We ran r2SCAN on r2SCAN+rVV10 geometries on a freestanding (101)-oriented tetragonal ZrO₂ (P42/nmc) thin film with a thickness of 6 cation layers (indexed on a 3.6 × 3.6 × 5.2 Å cell, bare, doped with 1 N for O and 1 F for O per 45 Å² cell, dopants in the middle layers) (remark: not checked against measurements) and found that its N substitution energy, HF and NH₃ consumed and H₂O produced is 1.850 eV per N and its size of the change in the vacuum-level discontinuity caused by doping is 0.19 eV.